DFT results

monoclinic BiY6As2S3 (C2/m, monoclinic); r²SCAN; reflectivity for light of wavelength 450 nm: 29 %; reflectivity for light of wavelength 550 nm: 24 %; reflectivity for light of wavelength 633 nm: 20 %; reflectivity for light of wavelength 650 nm: 20 %
tetragonal FeScBC (P4/nmm, tetragonal); r²SCAN; reflectivity for light of wavelength 450 nm: 46 %; reflectivity for light of wavelength 550 nm: 46 %; reflectivity for light of wavelength 633 nm: 46 %; reflectivity for light of wavelength 650 nm: 47 %